r2SCAN+D4 run on orthorhombic neodymium gallium carbide (Nd3GaC3) [Pmma, no. 51], (210) slab finished: electron work function = 2.63 eV
DFT (r2SCAN) run on monoclinic yttrium nitride (Y6N5) [C2/m, no. 12] finished: incompressibility = 138 GPa
hybrid DFT (HSE06) run on HT-clinoenstatite MgSiO3 finished: calculated smallest valence-to-conduction band separation at the same k-point = 6.78 eV; vs expt.: MgSiO3 (enstatite, Pbca): band gap 8.8 eV (300 K, normal-incidence specular reflectance)
PET-MAD run on tetragonal nickel rhodium arsenide (NiRhAs) [P4/nmm, no. 129], (111) slab finished: E_ads(N2, molecular) (MLIP energies and geometries) = -0.31 eV